PtSi (platinum silicide) [Pnma, No. 62], O at a vacancy of Pt near Pt on Si's site
functional: RPBE
remark: not checked against measurements; the crystal distorts easily, so it may depend on the cell; may not be converged with the cell's size; may depend on the cell's size
formation energy relative to that of off-center O on Si's site: -0.67 eV